Simulation summary

| Compound | Space group | Functional | Energy relative to the composition-weighted average of CuI and AgI in their F-43m forms [meV per atom] |
|---|---|---|---|
| cubic Cu3AgI4 | P-43m, #215 | vdW-DF | 6.376 |